Simulation summary

compound & symmetry & theory & elastic stiffness c33 [GPa] & elastic stiffness c44 [GPa] & elastic stiffness c66 [GPa] & experiment \\
\hline
rocksalt hafnium(III) nitride & - & r2SCAN & 628 & 127 & 127 & C44 = 150 GPa (rock salt) \\
H$_4$Mg$_{10}$O$_{18}$Si$_3$ & Pnn2 & r2SCAN+D4 & 296 & 94.9 & 94.9 & - \\
body-centered cubic elemental sodium & - & LDA & 10.3 & 7.1 & 7.1 & C44 = 4.19 GPa (single crystal, 299 K, low reliability) \\
δ-molybdenum mononitride & P6$_3$mc & r2SCAN+D3 & 774 & 266 & 155 & - \\